Sn7In2 (space group P-31m), +1% (0001) biaxial strain, out-of-plane dimension fixed / TM / density of states within about 0.2 eV of the Fermi energy 0.462 states/eV per atom
InPt2Y2 (space group P4/mbm) / HSE12s+SOC (remark: doubtful) / density of states within about 0.2 eV of the Fermi energy 0.442 states/eV per atom
BiTi2Nb2Sb (space group I4mm), at the lattice parameters of Hf2Ti2BiSb / DFT-r2SCAN / density of states within about 0.2 eV of the Fermi energy 0.794 states/eV per atom
Bi4Cd5Sr (space group P-3m1), -1% strain applied along the [11-20] axis / vdW-DF / density of states within about 0.2 eV of the Fermi energy 0.264 states/eV per atom
Al4SnC2Se (space group P-6m2), on the lattice of Sc4SnC2Se / DFT-HSE06 / density of states within about 0.2 eV of the Fermi energy 0.186 states/eV per atom
LaTeSe2O (space group P4/nmm), +1.5% biaxial strain in the (001) plane / DFT-HSE06 / density of states within about 0.2 eV of the Fermi energy 0.135 states/eV per atom
GaIn2Mg3Ba3 (space group P-62m), ε_biax = +3% in the (11-20) plane / DFT-PBEsol / density of states within about 0.2 eV of the Fermi energy 0.854 states/eV per atom / average in-plane stress (tensile positive) 1.333 GPa
SrAlB2O6 (space group R-3), at 2 GPa / DFT-PBEsol / density of states within about 0.2 eV of the Fermi energy 0.944 states/eV per atom
ZnAuLi3 (space group C2/c) / DFT-PBEsol / density of states within about 0.2 eV of the Fermi energy 0.311 states/eV per atom
AlCu2Rh2Ti3 (space group Pmm2), ε_biax = +0.8% in the (001) plane / DFT (LDA) / density of states within about 0.2 eV of the Fermi energy 0.924 states/eV per atom
CSc2 (space group P-3m1) / LDA+SOC / density of states within about 0.2 eV of the Fermi energy 0.946 states/eV per atom / average Fermi velocity 2.069 10⁵ m/s
Mn2PbHgTe4 (space group C2/m), at the lattice parameters of HgPbZn2Te4 / DFT-PBEsol / density of states within about 0.2 eV of the Fermi energy 0.393 states/eV per atom / spin polarisation near the Fermi level 49.21 % / maximum atom-resolved spin moment 3.763 μB
Pb2Zr3HfAs2 (space group P3m1) / DFT (LDA) / density of states within about 0.2 eV of the Fermi energy 0.774 states/eV per atom
Fe3Ni2 (space group P-3m1), on the lattice of Al3Ni2 / mBEEF / density of states within about 0.2 eV of the Fermi energy 0.692 states/eV per atom / spin polarisation near the Fermi level -62.02 % / maximum atom-resolved spin moment 3.155 μB [observed: unstrained Fe0.6Ni0.4 (alloy, Fm-3m): ordered moment = 2.44 μB (polycrystal, for Fe, 298 K, disordered, neutron scattering)]
In2Te3 (space group P3m1) / rVV10 / density of states within about 0.2 eV of the Fermi energy 0.428 states/eV per atom / structural energy difference relative to the F-43m form 160.1 meV/atom
TaCu (space group R-3m) / DFT-HSE06 / density of states within about 0.2 eV of the Fermi energy 0.558 states/eV per atom / average Fermi velocity 6.886 10⁵ m/s